Calculated properties

When the (103) facet of Al2Au2La (P4/nmm) is calculated with DFT-r2SCAN, the surface energy is 1.2 J/m².